the reaction CHCHCCH* → CHCCHC* + H* on Ir(211) by harmonic transition-state theory on r2SCAN+rVV10//rev-vdW-DF2 (remark: the same calculation in rev-vdW-DF2 missed its lab check on barriers) -> log10 k_fwd (s⁻¹) at 200 °C 7.1, log10 k_fwd (s⁻¹) at 300 °C 8.2, log10 k_fwd (s⁻¹) at 400 °C 9.0, log₁₀(k_−1/s⁻¹), reverse step, per site with θ = 1 for each reacting adsorbate, T = 300 °C 6.2
elementary step SiBrCl2* → SiBrCl* + Cl* on Si-terminated MoSi2(10-11) (hexagonal phase) by harmonic transition-state theory on r2SCAN+rVV10//rev-vdW-DF2 (remark: the same calculation in rev-vdW-DF2 missed its lab check on barriers; the surface itself rearranges) -> log10 k_fwd (s⁻¹) at 200 °C 9.7, log10 k_fwd (s⁻¹) at 300 °C 10.3, log10 k_fwd (s⁻¹) at 400 °C 10.7, log₁₀(k_−1/s⁻¹), reverse step, per site with θ = 1 for each reacting adsorbate, T = 300 °C 1.7
Mo(PF2)(PF3)2* dissociation into Mo(PF2)(PF3)* and PF3* on Mo(110) by harmonic transition-state theory on r2SCAN+rVV10//rev-vdW-DF2 (remark: the same calculation in rev-vdW-DF2 missed its lab check on barriers; further bonds break past the saddle) -> log10 k_fwd (s⁻¹) at 200 °C 8.4, log10 k_fwd (s⁻¹) at 300 °C 9.1, log10 k_fwd (s⁻¹) at 400 °C 9.6, log₁₀(k_−1/s⁻¹), reverse step, per site with θ = 1 for each reacting adsorbate, T = 300 °C 1.3
decomposition of chemisorbed or physisorbed Hf(NH)Br to surface-bound HfNBr and H on Hf/N-terminated HfN(100) by harmonic transition-state theory on RPBE//rev-vdW-DF2 (remark: the program warned about an electronic state; the barrier may be too low, as DFT didn't follow the whole path) -> log10 k_fwd (s⁻¹) at 200 °C 1.8, log10 k_fwd (s⁻¹) at 300 °C 3.7, log10 k_fwd (s⁻¹) at 400 °C 5.1, log₁₀(k_−1/s⁻¹), reverse step, per site with θ = 1 for each reacting adsorbate, T = 300 °C 6.0
the reaction Mo(NH)I3* → Mo(NH)I2* + I* on Mo/N-terminated β-Mo2N(001) by harmonic transition-state theory on r2SCAN+rVV10//rev-vdW-DF2 (remark: the same calculation in rev-vdW-DF2 missed its lab check on barriers; the program warned about an electronic state) -> log10 k_fwd (s⁻¹) at 200 °C 12.5, log10 k_fwd (s⁻¹) at 300 °C 12.4, log10 k_fwd (s⁻¹) at 400 °C 12.4, log₁₀(k_−1/s⁻¹), reverse step, per site with θ = 1 for each reacting adsorbate, T = 300 °C 5.9
the reaction Ta(CH3O)3(NH2)* → Ta(CH3O)3* + NH2* on N-terminated ε-TaN(10-11) by harmonic transition-state theory on rev-vdW-DF2 (remark: this method missed its lab check on barriers) -> log10 k_fwd (s⁻¹) at 200 °C 6.1, log10 k_fwd (s⁻¹) at 300 °C 7.6, log10 k_fwd (s⁻¹) at 400 °C 8.7, log₁₀(k_−1/s⁻¹), reverse step, per site with θ = 1 for each reacting adsorbate, T = 300 °C 4.4
reaction cyclo[CH(SiH)CHCHCHCH]* → (Cp)* + SiH* on Sc/Si-terminated ScSi(010) (axes c < a < b) by harmonic transition-state theory on RPBE//rev-vdW-DF2 (remark: the program warned about an electronic state; the saddle has no imaginary mode on a rigid slab) -> log10 k_fwd (s⁻¹) at 200 °C 9.8, log10 k_fwd (s⁻¹) at 300 °C 10.3, log10 k_fwd (s⁻¹) at 400 °C 10.6, log₁₀(k_−1/s⁻¹), reverse step, per site with θ = 1 for each reacting adsorbate, T = 300 °C -3.5
the reaction Al(N(CH3)2)3F* → Al(N(CH3)2)2F* + N(CH3)2* on Al-terminated Al3Ta(110) by harmonic transition-state theory on rev-vdW-DF2 (remark: this method missed its lab check on barriers; the barrier may be too low, as DFT didn't follow the whole path) -> log10 k_fwd (s⁻¹) at 200 °C 10.5, log10 k_fwd (s⁻¹) at 300 °C 11.0, log10 k_fwd (s⁻¹) at 400 °C 11.3, log₁₀(k_−1/s⁻¹), reverse step, per site with θ = 1 for each reacting adsorbate, T = 300 °C 1.8
the reaction CH2C(O)CHO* → CH2C(O)CO* + H* on Cu(111) by harmonic transition-state theory on optB88-vdW//rev-vdW-DF2 (remark: the same calculation in rev-vdW-DF2 missed its lab check on barriers) -> log10 k_fwd (s⁻¹) at 200 °C 3.7, log10 k_fwd (s⁻¹) at 300 °C 5.3, log10 k_fwd (s⁻¹) at 400 °C 6.5, log₁₀(k_−1/s⁻¹), reverse step, per site with θ = 1 for each reacting adsorbate, T = 300 °C 9.5
reaction cyclo[C(CH2CH3)CH2CH2CHCH]* → EtCpH* + H* on Ru(10-11), EtCpH: 1-ethylcyclopentadiene by harmonic transition-state theory on RPBE//rev-vdW-DF2 -> log10 k_fwd (s⁻¹) at 200 °C 12.4, log10 k_fwd (s⁻¹) at 300 °C 12.6, log10 k_fwd (s⁻¹) at 400 °C 12.7, log₁₀(k_−1/s⁻¹), reverse step, per site with θ = 1 for each reacting adsorbate, T = 300 °C 9.3
H transfer from adsorbed CH2CHC to the Ni/Si-terminated NiSi(010) surface (unit cell with b < a < c) to give CHCHC* and H* by harmonic transition-state theory on optB88-vdW//rev-vdW-DF2 (remark: the same calculation in rev-vdW-DF2 missed its lab check on barriers) -> log10 k_fwd (s⁻¹) at 200 °C -0.1, log10 k_fwd (s⁻¹) at 300 °C 2.2, log10 k_fwd (s⁻¹) at 400 °C 3.9, log₁₀(k_−1/s⁻¹), reverse step, per site with θ = 1 for each reacting adsorbate, T = 300 °C 2.9
SiH3OH* → SiH2OH* + H* on the Si-terminated Mo5Si3(110) surface by harmonic transition-state theory on optB88-vdW//rev-vdW-DF2 (remark: the same calculation in rev-vdW-DF2 missed its lab check on barriers; only an estimate, as no saddle converged) -> log10 k_fwd (s⁻¹) at 200 °C 10.3, log10 k_fwd (s⁻¹) at 300 °C 10.8, log10 k_fwd (s⁻¹) at 400 °C 11.1, log₁₀(k_−1/s⁻¹), reverse step, per site with θ = 1 for each reacting adsorbate, T = 300 °C 4.7, log10 γ at 300 °C, γ = reaction probability per gas-surface collision 0.0